Ag(BF₄)F in P4/n by DFT-r2SCAN => net spin moment 0.00 Bohr magnetons per atom